First-principles data

In impurity in Ag at 400 °C and −0.5 GPa by PBEsol energies in the five-frequency model (remark: positive pressure is hydrostatic tension) -> Arrhenius activation energy of the solute diffusivity 1.72 eV
Tl impurity in Cu at 430 °C and +1.5 GPa by PBEsol energies in the five-frequency model (remark: positive pressure is hydrostatic tension) -> Arrhenius activation energy of the solute diffusivity 1.71 eV